With mTASK, we obtain for a Bi dopant on a Si site (site 2 of 2) in ScSi2NbO8 (I-4) (1 in 4) a cell spin magnetic moment of 1 μ_B and a maximum local spin moment of 0.192 μ_B.